Computed values

Calculations on Fe3Co4B3 (space group P6_3mc) with r²SCAN yield a density of 7.80 g/cm³, an energy above competing phases of 93 meV/atom, a cohesive energy of 5.31 eV/atom and a states at Fermi level of 0.49 per eV per atom. Calculations on NbV2O6 (space group P1) with r2SCAN+U yield a density of 4.69 g/cm³ and an energy above competing phases of 69 meV/atom.